{"compound": "α-bismuth tantalate", "method": "G₀W₀@r2SCAN, before the exciton", "calculated band gap by G0W0, before the exciton [eV]": 4.72}
{"compound": "Zn₂SiTe₄", "space_group": "I4̄", "method": "HSE06", "calculated least direct gap [eV]": 1.78, "calculated band gap with spin-orbit coupling [eV]": 1.34}
{"compound": "beta-barium tetraborate", "system": "(1 0 1) surface plane", "method": "the study of adsorption in HSE06 (starting from r2SCAN's structures)", "adsorption energy of NH3 by HSE06 [eV]": -0.79}
{"compound": "alpha-Zr₅Si₄", "system": "dilute-limit Rh incorporation", "method": "r²SCAN", "heat of solution of Rh [eV]": -0.25, "heat of solution of Rh at saturation [eV]": 1.26, "change of volume by one atom of Rh [Å³]": -11.4}
{"compound": "Nb₃AlC₂", "space_group": "P6₃/mmc", "method": "r²SCAN", "shear modulus [GPa]": 148, "Young's modulus [GPa]": 361}
{"compound": "Zr10Al3Sb3", "space_group": "P-62m", "method": "r²SCAN", "elongation of the equilibrium shape": 1, "flatness of the equilibrium shape": 1.09, "share of the equilibrium shape on its main form of face [%]": 36, "mean surface energy of the equilibrium shape [J/m²]": 1.661, "formation energy of a 5 nm particle [eV per atom]": -0.369, "sphericity of the equilibrium shape": 0.96}
{"compound": "Zr4SiC2", "space_group": "P63/mmc", "system": "(10-11) surface", "method": "r²SCAN", "surface energy [J/m2]": 1.90}
{"compound": "Cu₂InGaSe₄", "space_group": "I4̄", "method": "HSE06", "calculated least direct gap [eV]": 1.11, "calculated band gap with spin-orbit coupling [eV]": 1.04, "density [g/cm³]": 5.54, "energy above competing phases [meV/atom]": 3}